Calculated properties

In substituting for Sn in SnSi4C5 (space group R3m) (1 in 4) was studied in PET-OMat-S+D3(BJ) (machine-learned potential), where its substitution energy equals 0.94 eV.
Within PET-OMat-S (machine-learned potential), niobium-site hafnium in tantalum niobium carbide (TaNbC$_2$) (space group P4/mmm) (substituted fraction x = 1/8) is found to have a substitution energy of -1.15 eV.
Within SevenNet-l3i5+D3(BJ) (machine-learned potential), zinc-site gallium (next to 4 S) in CdZnSSe (space group R3m) (substituted fraction x = 1/8) is found to have a substitution energy of 0.45 eV.
Niobium-site tin (site 4 of 5) in zirconium tantalum niobium nitride (Zr$_2$TaNb$_5$N$_5$) (space group Pmm2) (substituted fraction x = 1/10) was studied in DFT (PBE) (remark: doubtful: it includes the strain energy of another functional's geometry), where its substitution energy equals 3.61 eV.
Within DFT (PBE), indium-site tin in indium phosphide (InP) (space group I$\bar{4}$m2) (doped at 1 in 16, biaxially strained by -0.5% in the (001) plane) (remark: doubtful) is found to have a substitution energy of 0.82 eV.
Selenium-site bromine in Sn$_2$S$_3$Se (space group Imm2) (substituted fraction x = 1/4) was studied in DFT (r2SCAN), where its substitution energy equals -0.18 eV.
Oxygen-site phosphorus (next to 2 Nb) in tantalum niobium oxide (TaNbO$_5$) (space group P2/m) (substituted fraction x = 1/20) was studied in SevenNet-l3i5 (machine-learned potential), where its substitution energy equals 6.10 eV.
Within DFT (PBEsol), nickel-site cobalt (next to 4 Pt and 6 Si) in Pt$_4$Ni$_4$Ge$_3$Si$_5$ (space group Pm) (substituted fraction x = 1/8) is found to have a substitution energy of -0.22 eV.